The (112̄0) surface of ZrSiC₂ (R3m) (6.6 Å thick) was studied in r²SCAN, where its surface energy equals 1.45 J/m2. The (110) surface of Ag₂Cu₂Al (I4mm) (4.2 Å thick) was studied in PBEsol, where its surface energy equals 1.27 J/m2. Within PBEsol, the (010) surface of SbPO₄ (P2₁/m) (10.9 Å thick) is found to have a surface energy of 0.18 J/m2. The (010) surface of MgZnO2 (Pmc21) (5.6 Å film) was studied in LDA (remark: doubtful: it includes the strain energy of another functional's geometry), where its surface energy equals 1.51 J/m2. Within PET-OMat-S (machine-learned potential), the (100) surface of CoAgIr (Imm2) (4.0 Å thick) is found to have a surface energy of 1.94 J/m2. Within r²SCAN+D3(BJ), the (100) surface of GaAl₂As₃ (I4̄m2) (10.1 Å thick) (remark: doubtful: it includes the strain energy of another functional's geometry) is found to have a surface energy of 0.96 J/m2. Within PBE, the (100) surface of ordered Si₁.₅Ge₀.₅C (Imm2) (6.2 Å thick) (remark: doubtful: it includes the strain energy of another functional's geometry) is found to have a surface energy of 1.41 J/m2. Within PET-OMat-S (machine-learned potential), the (001) surface of Fe₂Ni₃ (Immm) (12.6 Å thick) is found to have a surface energy of 2.45 J/m2.